Computed values

Q: What does HSE06 give for Cu2CdSnS2Se2 [C2] (+0.75% biaxial strain in the (001) plane)?
A: The cell volume per atom is 23.3 Å³ per atom.

Task: estimate the PBEsol result for ScPd2ZnGa2 [P-3m1] (on the lattice of ScPd2AgGa2).
Answer: average DOS within approximately ±0.2 eV of the Fermi level 0.531 states/eV per atom

Task: estimate the HSE06 result for La4O [Pm-3m].
Answer: lowest q = 0 optical phonon frequency ν_opt (minus sign if imaginary) 77.31 1/cm

Task: estimate the SevenNet-l3i5 (machine-learned potential) result for Ba2PbO4 [Pbam].
Answer: formation energy -1.94 eV/atom

Q: What does PBEsol+DMFT give for CaMn2P2 [I4/mmm]?
A: The largest lasting magnetic moment of any d shell in the paramagnetic regime is 0.982 Bohr magnetons, the largest equal-time local magnetic moment of any d shell is 2.105 Bohr magnetons and the quasiparticle mass enhancement is 2.316.

Task: estimate the r²SCAN result for NbWMo4 [Cmm2].
Answer: lattice parameter a 3.174 Å, b-axis length 4.500 Å, c-axis length 13.47 Å, volumetric mass density 11.40 g/cm^3 and avg. NN distance r_NN 2.721 Å

Task: estimate the BEEF-vdW result for Zr2InC [R3m] (on the lattice of Nb2InC).
Answer: average DOS within approximately ±0.2 eV of the Fermi level 0.339 states/eV per atom and average Fermi velocity 4.543 10⁵ m/s

Task: estimate the PET-MAD-S 1.6 (machine-learned potential) result for AlIn3NP3 [Cm].
Answer: cell volume per atom 21.3 Å³ per atom

Task: estimate the optB88-vdW result for MgCd4Te5 [I-4m2] (remark: doubtful: it includes the strain energy of another functional's geometry).
Answer: formation energy -0.51 eV/atom

Q: What does PET-OMat-S (machine-learned potential) give for HfNiGe [P6_3mc]?
A: The compression modulus is 141 GPa.

Task: estimate the PBEsol result for AgZnAsO4 [I-4] (+1.5% biaxial strain in the (001) plane, other dimensions held).
Answer: strain energy per atom 2.795 meV/atom and average in-plane stress (σ_xx + σ_yy)/2 (tensile > 0) 2.002 GPa

Task: estimate the PET-OMat-S (machine-learned potential) result for NaLaTe2 [P-3m1] (remark: without LO-TO splitting).
Answer: maximum zone-center phonon frequency (no LO-TO splitting) 169 1/cm